compound  case  method  remark  ¹⁷O NMR quadrupolar coupling parameter C_Q [MHz]  quadrupolar asymmetry parameter η<sub>Q</sub>
am-InGaZnO<sub>4</sub>  O atom (bonded to 1 In and 2 Ga; to 2 In and 2 Ga without the defect; 2.82 Å from the defect) at an O vacancy holding one H (charge -1; as H on metal; the missing O was bonded to 3 In and 1 Zn; nearest metals Zn at 1.6 Å, In at 2.0 Å, In at 2.3 Å, In at 2.5 Å and Ga at 3.6 Å)  r2SCAN  such values missed their lab check; a learned potential made the glass; metals trap two of the electrons, and in HSE06 such forms are almost never as stable as charge +1  -3.39  0.84